Calculated properties

rSCAN predicts that ZrSnSe2S2 (P-4) (at 4.5 GPa) has a volume of 26 Å³ per atom.

r²SCAN gives orthorhombic RhNi5MnTa (Pmmm) a reflectance at 589 nm of 63.04 %, a refractive index at 589 nm of 4.616, an extinction coefficient at 589 nm of 4.291, a refractive index at 193 nm of 1.137 and an extinction coefficient at 193 nm of 2.210.